Computed values

According to PET-MAD (a learned potential, unrelaxed), tin incorporated in the film on the silicon site surrounded by 7 titanium and 2 silicon atoms (site 11) in sample 7 of silicon contacted with amorphous Ti₀.₅₀Si₀.₅₀ has a segregation energy E_seg from the bulk of 0.813 eV.
At the HSE06 with spin–orbit coupling level, a-Ti₀.₃₃Si₀.₆₇/Si (contact sample 1, dopant: S_Si, plane 2, site 1, NN: 4 Si) shows a segregation energy E_seg from the bulk of -1.54 eV and an electron SBH shift of -0.475 eV.
According to HSE06 with spin–orbit coupling, P substituting for Si in atomic plane 3 of the interface between amorphous Ti₀.₅₀(Si,Ge)0.50 and Si₀.₅Ge₀.₅ (site 1, coordinated by 2 Ge and 2 Si, sample 9) has a segregation energy E_seg from the bulk of -0.309 eV and an electron SBH shift of -0.462 eV.
At the ωB97M-V (Psi4) level, H₃Ge–Cl bond insertion by GaH shows a binding energy (BE) of the intermediate complex of 20.88 kJ mol⁻¹, a ΔE‡_ins of 42.31 kJ mol⁻¹ and a reaction energy ΔE of -143.48 kJ mol⁻¹.
According to HSE06 with spin–orbit coupling, a-Co₀.₅₀Si₀.₅₀/Si (contact sample 1, dopant: P_Si, plane 4, site 2, NN: 4 Si) has a segregation energy E_seg from the bulk of -0.762 eV and an electron SBH shift of -0.660 eV.
According to PET-MAD (a learned potential), carbon transfer across the O–Si(IV)–O unit at the Si(001)/SiO₂ boundary (model A, site 1, 118° and 132° Si–O–Si linkages) has an E_final − E_initial for the jump of -0.599 eV and an energy barrier for the hop of 2.04 eV.
According to BEEF-vdW (VASP), O on Ru(0001) exposed to 1.5 L O₂ at 200 K has an adsorption energy of the last-adsorbed oxygen atoms of -2.12 eV and an average E_ads of O of -2.39 eV.
According to r2SCAN (our DFT code, free layers: 2, k points: 12, layers: 4), a -2.8%-strained beryllium (0001) surface with adsorbed O atoms has an E_ads(O) at 1/4 ML of -3.81 eV, an E_ads(O) from 1/4 to 1/2 ML of -3.37 eV, a differential O adsorption energy from 1/2 to 1 ML of -0.492 eV and a wavenumber of the perpendicular mode of adsorbed O at 1/4 ML of 532 cm-1.
At the r2SCAN (VASP, relaxed, spin orbit: False) level, a-Ti₀.₅₀Ge₀.₅₀/Ge (contact sample 1, dopant: Sb_Ge, plane 4, site 1, NN: 4 Ge) shows a segregation energy E_seg from the bulk of -0.29 eV, an electron SBH shift of -0.628 eV and a volume increase due to the dopant of 9.00 Å^3.
According to DFT (r2SCAN), a Σ13(510) grain boundary in Cu with S in hole 1 and its tight atom taken out, in a 2-fold cell has a grain boundary segregation energy per defect of -0.876 eV, an excess volume of 0.490 Å and a grain boundary specific resistivity of 0.333 fΩ m².
According to r2SCAN (our DFT code, relaxing), a Σ7 twist (111) grain boundary in Cu with its roomy atom taken out has a grain boundary segregation energy per defect of -0.504 eV, a grain boundary energy of 0.689 J m⁻², an excess volume of 0.283 Å and a grain boundary specific resistivity of 0.1651 fΩ m².
At the PET-MAD (a learned potential) level, the S-segregated Σ5(210) boundary in Ir (interstitial position 1) shows a grain boundary segregation energy per defect of -1.40 eV, a grain boundary energy of 0.0417 J m⁻² and an excess volume of 0.938 Å.
At the HSE06 (VASP, on a learned potential's structure) level, Si hopping along Si¹⁺-O-Si⁴⁺ at a Si(110)/SiO2 interface, model A (across 8: Si-O-Si 135°) at -0.1% strain shows an E_final − E_initial for the jump of 1.38 eV and an energy barrier for the hop of 1.97 eV.
At the r2SCAN (VASP, relaxed) level, interstitial Se in the amorphous film of an a-Ti₀.₅₀(Si,Ge)0.50/Si₀.₅Ge₀.₅ contact (site 2, 2 Ti, 4 Ge and 2 Si neighbors, sample 21) shows a segregation energy E_seg from the bulk of -2.68 eV, an electron SBH shift of 0.189 eV and a volume increase due to the dopant of 16.4 Å^3.
At the OrbMol (a learned potential, on PBE0 structures) level, the formation of H₃C–GeH₂–SiH₃ from GeH₂ and H₃C–SiH₃ by insertion shows a ΔE‡_ins of 65.04 kJ mol⁻¹, a reaction energy ΔE of -149.70 kJ mol⁻¹ and a singlet–triplet gap of the inserting species of 78.11 kJ mol⁻¹.
According to r2SCAN (CP2K, relaxed, arrangements: 3, mesh: 4), sulfur migrating along Si⁰-Si²⁺-O (entry 55, with 2.36 Å Si-Si bond and 153° Si-O-Si angle) at the model B interface between (001) silicon and SiO₂ at a strain of -1.5% has an E_final − E_initial for the jump of 2.27 eV and an energy barrier for the hop of 3.07 eV.
According to PET-MAD (a learned potential), the Na atom migrating along Si(0)–Si(II)–O in Si(001)–SiO₂ interface model A (entry 11, 2.33 Å Si–Si bond, 138° Si–O–Si angle) strained by +5.5% has an E_final − E_initial for the jump of -1.29 eV and an energy barrier for the hop of 0.303 eV.
According to PET-MAD (a learned potential), a +5%-strained palladium (111) surface with adsorbed O atoms has an E_ads(O) at 1/4 ML of -2.47 eV, an E_ads(O) from 1/4 to 1/2 ML of -1.94 eV, a differential O adsorption energy from 1/2 to 1 ML of -0.743 eV and a wavenumber of the perpendicular mode of adsorbed O at 1/4 ML of 397 cm-1.
At the r2SCAN (VASP, on a learned potential's structure, coarse mesh) level, the C-doped Ru (20-23) GB (interstitial site 3) shows a grain boundary segregation energy per defect of -0.686 eV.
According to r2SCAN (VASP, relaxed), sample 4 of an amorphous Ti₀.₃₃Si₀.₆₇ contact to Si with C inserted in a void within the film (site 3, without neighbours) has a segregation energy E_seg from the bulk of -0.0516 eV, an electron SBH shift of -0.207 eV and a volume increase due to the dopant of 3.83 Å^3.
At the a tunnelling model on r2SCAN (VASP, relaxed) level, the amorphous Ti₀.₅₀(Si,Ge)0.50 contact to Si₀.₅Ge₀.₅ with Si replaced by S at film site 23 (neighbouring atoms 7 Ti, 1 Ge and 1 Si, wide sample 3) shows a log₁₀[ρ_c/(Ω cm²)] of -8.98.
According to DFT (r2SCAN), the C_Ge defect with 5 Ti, 1 Ge and 3 Si neighbours in amorphous Ti₀.₅₀(Si,Ge)0.50 at its contact with the Si₀.₅Ge₀.₅ substrate (site 17, wide sample 3) has a volume increase due to the dopant of -12.7 Å^3, a residual energy after dopant removal of -0.00029 eV and a residual volume change after dopant removal (absolute value) of 0.19 Å^3.
According to a tunnelling model on HSE06 with spin–orbit coupling, a-Ti₀.₃₃Si₀.₆₇/Si (contact sample 2, dopant: In_Si, plane 3, site 1, NN: 4 Si) has a log₁₀[ρ_c/(Ω cm²)] of -9.14.
According to r2SCAN (VASP, relaxed), Ga_Si at film site 11 (coordinated by 7 Ti and 2 Si) of the a-Ti₀.₅₀(Si,Ge)0.50/Si₀.₅Ge₀.₅ contact (sample 7) has a segregation energy E_seg from the bulk of -0.143 eV, an electron SBH shift of 0.0312 eV and a volume increase due to the dopant of 1.99 Å^3.
At the HSE06 (Psi4) level, the formation of H₃C–AlCl–SiH₃ from AlCl and H₃C–SiH₃ by insertion shows a ΔE‡_ins of 167.23 kJ mol⁻¹, a reaction energy ΔE of -74.96 kJ mol⁻¹ and a singlet–triplet gap of the inserting species of 269.79 kJ mol⁻¹.
According to r2SCAN (our DFT code, on a learned potential's structure), a Σ11(113) grain boundary in Rh with N in hole 1, in a 2-fold cell has a grain boundary specific resistivity of 0.2985 fΩ m².
According to PET-MAD (a learned potential), C hopping along O-Si⁴⁺-S(for O) at a thick Si(001)/SiO2 interface, model A (around 18: Si-O-Si 136° and 129°) at +6.0% strain has a formation energy E_f relative to the atom in bulk crystalline Si of 4.25 eV and an energy barrier for the hop of 1.41 eV.
According to PET-MAD (a learned potential), Pt diffusion along Si⁴⁺–O–Si⁴⁺ in a-SiO₂ (model A, crossing 3, ∠Si–O–Si = 123°) has an E_final − E_initial for the jump of -0.0613 eV and an energy barrier for the hop of 0.98 eV.
At the CCSD(T) at the basis limit level, the formation of Cl₂HSi–In(CH₃)–SnH₃ from In(CH₃) and Cl₂HSi–SnH₃ by insertion shows a ΔE‡_ins of 67.64 kJ mol⁻¹, a reaction energy ΔE of -69.54 kJ mol⁻¹ and a singlet–triplet gap of the inserting species of 196.70 kJ mol⁻¹.
At the r2SCAN (VASP, on a learned potential's structure, mesh ang: 24) level, a Σ19(116) grain boundary in Cu with C in hole 1 and C for its roomy atom shows a grain boundary segregation energy per defect of -1.50 eV and a grain boundary energy of -0.396 J m⁻².
According to kinetic Monte Carlo on BEEF-vdW (VASP), adsorbed oxygen on the (111) face of platinum held at a strain of +2% and exposed to 300 L of O₂ at T = 600 K has an oxygen surface coverage of 0.14 ML.
At the r2SCAN (VASP) level, O adsorbed on monolayer V on Ru(0001) under -3% strain shows an E_ads(O) at 1/4 ML of -5.98 eV, an E_ads(O) from 1/4 to 1/2 ML of -4.93 eV, a differential O adsorption energy from 1/2 to 1 ML of -3.80 eV and a wavenumber of the perpendicular mode of adsorbed O at 1/4 ML of 531 cm-1.